Computed values

The 18 In atoms in amorphous In-Zn oxide (In:Zn = 1:3) (defect-free, quenched sample 5) was studied in r²SCAN (remark: not checked against measurements; a learned potential made the glass), where its mean initial-state In 1s binding-energy shift (of the 7 bonded to 5 O, relative to the mean of all) equals -0.01 eV and its mean initial-state In 1s binding-energy shift (of the 9 bonded to 6 O, relative to the mean of all) equals -0.06 eV. Within r²SCAN, the 36 In atoms in non-crystalline In–Ga–Zn oxide with [In]:[Ga]:[Zn] = 3:2:1 (quenched, defect-free, sample ID 6) (remark: not checked against measurements; a learned potential made the glass) is found to have a mean initial-state In 1s binding-energy shift (of the 19 bonded to 5 O, relative to the mean of all) of 0.03 eV and a mean initial-state In 1s binding-energy shift (of the 16 bonded to 6 O, relative to the mean of all) of -0.06 eV.